DFT results

Task: estimate the LAK on r2SCAN geometries result for InGaZnO4 (R3m) with Mg on 25% of the Zn sites (3.1×10²¹ cm⁻³) (crystal with Ga and Zn in separate layers, periodic array of neutral dopants, at the undoped r2SCAN lattice, no spin-orbit coupling) (remark: not checked against measurements).
Answer: electron–dopant scattering potential (rms matrix element × cell volume) for states 1.12 Å⁻¹ apart and 2.69 eV from the band edge 9 eV Å³

Task: estimate the DFT (r2SCAN) result for 3C-SiC (F-43m) with N on 0.926% of the Si sites (4.5×10²⁰ cm⁻³) (periodic array of neutral dopants, at the undoped r2SCAN lattice, site symmetry 3m, no spin-orbit coupling) (remark: not checked against measurements).
Answer: electron–dopant scattering potential (rms matrix element × cell volume) for states 1.44 Å⁻¹ apart and 0.00 eV from the band edge 30 eV Å³

Q: What does DFT (r2SCAN) give for InGaZnO4 (R3m) with Ca on 11.1% of the Zn sites (1.4×10²¹ cm⁻³) (crystal with Ga and Zn in separate layers, periodic array of neutral dopants, at the undoped r2SCAN lattice, no spin-orbit coupling) (remark: not checked against measurements)?
A: The electron–dopant scattering potential (rms matrix element × cell volume) for states 0.73 Å⁻¹ apart and 1.51 eV from the band edge is 23 eV Å³.

Q: What does TASK on r2SCAN geometries give for Sn-doped 4H-SiC (P6₃mc, 0.781% of Si sites substituted, 3.8×10²⁰ cm⁻³) (ordered array of neutral impurities on hexagonal (h) sites, 4 nearest-neighbor C, pure host's r2SCAN lattice, local symmetry 3m, spin-orbit coupling neglected) (remark: not checked against measurements; another form is close in energy, and other methods may prefer it)?
A: The electron–dopant scattering potential (rms matrix element × cell volume) for states 1.18 Å⁻¹ apart and 0.00 eV from the band edge is 8 eV Å³.

Task: estimate the TASK on r2SCAN geometries result for tantalum-doped β-Ga2O3 (C2/m) at a doping level of 6.3×10²⁰ cm⁻³ (1.67% of the gallium sites) (periodic supercell, dopant charge state q = 0, site next to 6 O, undoped r2SCAN cell parameters, SOC not included) (remark: not checked against measurements).
Answer: electron–dopant scattering potential (rms matrix element × cell volume) for states 0.56 Å⁻¹ apart and 0.92 eV from the band edge 7 eV Å³

Q: What does LAK on r2SCAN geometries give for 3C-SiC (F-43m) with N on 0.926% of the C sites (4.5×10²⁰ cm⁻³) (periodic array of neutral dopants, at the undoped r2SCAN lattice, no spin-orbit coupling) (remark: not checked against measurements)?
A: The electron–dopant scattering potential (rms matrix element × cell volume) for states 1.44 Å⁻¹ apart and 0.00 eV from the band edge is 48 eV Å³.

Q: What does LAK on r2SCAN geometries give for InGaZnO4 (R3m) with Ta on 6.25% of the Ga sites (7.7×10²⁰ cm⁻³) (crystal with Ga and Zn in separate layers, periodic array of neutral dopants, at the undoped r2SCAN lattice, no spin-orbit coupling) (remark: not checked against measurements)?
A: The electron–dopant scattering potential (rms matrix element × cell volume) for states 0.60 Å⁻¹ apart and 1.09 eV from the band edge is 25 eV Å³.

Task: estimate the DFT (r2SCAN) result for InAs (F-43m) with Si on 3.12% of the In sites (5.6×10²⁰ cm⁻³) (periodic array of neutral dopants, at the undoped r2SCAN+rVV10 lattice, no spin-orbit coupling) (remark: not checked against measurements).
Answer: electron–dopant scattering potential (rms matrix element × cell volume) for states 0.90 Å⁻¹ apart and 1.27 eV from the band edge 190 eV Å³

Task: estimate the TASK on r2SCAN geometries result for InGaZnO4 (R3m) with Si on 25% of the Zn sites (3.1×10²¹ cm⁻³) (crystal with Ga and Zn in separate layers, periodic array of neutral dopants, at the undoped r2SCAN lattice, no spin-orbit coupling) (remark: not checked against measurements).
Answer: electron–dopant scattering potential (rms matrix element × cell volume) for states 1.12 Å⁻¹ apart and 2.69 eV from the band edge 21 eV Å³

Task: estimate the TASK on r2SCAN geometries result for heavily doped InGaZnO4 (R3m) in which 1.4×10²¹ silicon atoms per cm³ replace 11.1% of the gallium atoms (ordered uncharged dopants in a crystal with separate gallium and zinc layers, r2SCAN-optimized lattice of the undoped material, spin-orbit effects ignored) (remark: not checked against measurements).
Answer: electron–dopant scattering potential (rms matrix element × cell volume) for states 0.73 Å⁻¹ apart and 1.51 eV from the band edge 21 eV Å³

Task: estimate the TASK on r2SCAN geometries result for a 3C-SiC crystal (F-43m) with 1.8×10²¹ antimony atoms per cubic centimeter incorporated on 3.7% of its carbon sites (periodically repeated neutral dopants, lattice constants fixed at the undoped r2SCAN values, no SOC) (remark: not checked against measurements).
Answer: electron–dopant scattering potential (rms matrix element × cell volume) for states 0.96 Å⁻¹ apart and 0.89 eV from the band edge 130 eV Å³

Q: What does HSE06 on r2SCAN geometries give for bulk ZnO (P63mc) in which lutetium occupies 2.78% of the zinc positions (impurity density 1.2×10²¹ cm⁻³) (periodically repeated neutral dopants, lattice constants fixed at the undoped r2SCAN values, no SOC) (remark: not checked against measurements)?
A: The electron–dopant scattering potential (rms matrix element × cell volume) for states 0.60 Å⁻¹ apart and 1.05 eV from the band edge is 28 eV Å³.

Task: estimate the DFT (r2SCAN) result for Ge (Fd-3m) with As on 0.463% of the Ge sites (2.0×10²⁰ cm⁻³) (periodic array of neutral dopants, at the undoped r2SCAN lattice, no spin-orbit coupling, conduction band edge taken at L) (remark: not checked against measurements).
Answer: electron–dopant scattering potential (rms matrix element × cell volume) for states 1.11 Å⁻¹ apart and 0.03 eV from the band edge 100 eV Å³

Task: estimate the LAK on r2SCAN geometries result for a 3C-SiC crystal (F-43m) with 1.8×10²¹ bismuth atoms per cubic centimeter incorporated on 3.7% of its carbon sites (periodically repeated neutral dopants, lattice constants fixed at the undoped r2SCAN values, no SOC) (remark: not checked against measurements).
Answer: electron–dopant scattering potential (rms matrix element × cell volume) for states 0.96 Å⁻¹ apart and 0.89 eV from the band edge 170 eV Å³

Task: estimate the LAK on r2SCAN geometries result for bulk ZnO (P63mc) in which iodine occupies 6.25% of the oxygen positions (impurity density 2.6×10²¹ cm⁻³) (periodically repeated neutral dopants, lattice constants fixed at the undoped r2SCAN values, no SOC) (remark: not checked against measurements).
Answer: electron–dopant scattering potential (rms matrix element × cell volume) for states 0.60 Å⁻¹ apart and 1.05 eV from the band edge 110 eV Å³

Q: What does DFT (r2SCAN) give for InGaZnO4 (space group R3m) with 6.25% Sn substitution on the Ga sublattice (7.7×10²⁰ cm⁻³) (ordered uncharged dopants in a crystal with separate gallium and zinc layers, r2SCAN-optimized lattice of the undoped material, spin-orbit effects ignored) (remark: not checked against measurements)?
A: The electron–dopant scattering potential (rms matrix element × cell volume) for states 0.60 Å⁻¹ apart and 1.09 eV from the band edge is 140 eV Å³.